When anatase TiO2 with 1 Sc for Ti and 1 V for Ti in 16 formula units (lowest arrangement found, stress-free, space group P1, the ideal anatase cell's axes a ≤ b) is calculated with r2SCAN+rVV10 (remark: this method missed its lab check; the cell is polar, so this may be a frozen ferroelectric's response), the ratio of the soft-mode dielectric strength to the ionic permittivity along c is 0.40.
We ran r2SCAN+rVV10 on La/Na co-substituted Sr₃Ti₂O₇ (Ruddlesden-Popper phase, 1 La and 1 Na replacing Sr in 2 f.u.) (lowest arrangement found, stress-free, space group P1, the ideal Ruddlesden-Popper cell's axes a ≤ b) (remark: this method missed its lab check; the cell is polar, so this may be a frozen ferroelectric's response) and found that its ratio of the soft-mode dielectric strength to the ionic permittivity along c is 0.13.